Within LAK, CuHfRu₂ (space group P4/mmm, tetragonal) is found to have a mean density of states in a window of roughly ±0.2 eV centred on EF of 1.026 states/eV per atom and an average vF of 3.707 10⁵ m/s.
Cl₂CrO₂Tl (space group Pmm2, orthorhombic) (ferromagnetic order) was studied in rVV10, where its mean atomic volume equals 18.6 A^3/atom.
Within DFT-PBEsol, Li₂NaO₉Ta₃ (space group P3̄m1, trigonal) is found to have a crystal density of 6.516 g/cm³, a mean nearest-neighbor separation of 2.041 angstrom, a lattice parameter a of 5.544 angstrom, a unit-cell parameter c of 6.929 angstrom and an avg. NN distance at the Li site (12 neighbors) of 2.752 angstrom.
Cl₆FeIn₂Pb (space group R3̄, rhombohedral) (uniaxial [112̄0] strain of -0.8%) was studied in MS-B86bl, where its mean density of states in a window of roughly ±0.2 eV centred on EF equals 0.520 states/eV per atom, its electron spin polarization in an energy window around EF equals -100 % and its maximum atom-resolved spin moment equals 3.535 μ_B.
Within DFT-PBEsol, AsLuOV (space group Pmma, orthorhombic) is found to have a theoretical band gap of 0.00 eV.
Within DFT-HSE06, scheelite SrWO4 (space group I41/a) is found to have a theoretical lowest direct bandgap of 5.952 eV.
Hg₃Ru₂Y (space group P6/mmm, hexagonal) was studied in PET-OMat-S (machine-learned potential) (remark: without LO-TO splitting), where its highest phonon wavenumber at q = 0 (without LO–TO splitting) equals 218 1/cm.
Within AM05, Ag₃Pd₂Sn (space group C2, monoclinic) (external pressure of 7.5 GPa) is found to have a mean density of states in a window of roughly ±0.2 eV centred on EF of 0.338 states/eV per atom.